Simulation summary

At the PBEsol on HSE06 geometries level, an As–P defect pair (As_{Si}–P_{Si}) in alpha-quartz SiO2 (P3_221, No. 154) (charge +1, spin 1/2, about C1 symmetry, nucleus: Si with 4 O at 1.60 to 1.64 Å, 3.19 Å from the atom with the most spin) (remark: this charge is never the stable one) shows a net unpaired spin inside the atomic Voronoi polyhedron of 0.008 electrons.
According to RPBE ΔSCF on r²SCAN+rVV10 geometries, a C atom (bonded to H and 2 C, and to Ir of the surface; C-C 1.48 to 1.52 Å, C-surface Ir 2.12 Å; one of 3 alike) of intact adsorbed CpH on adsorbate-free Ir (111) facet (at a coverage of 0.98/nm²) (remark: its lab check passed, but had no case like this) has a C 1s core-electron binding energy (CEBE) from EF on a scale anchored to one measured line of 283.69 eV.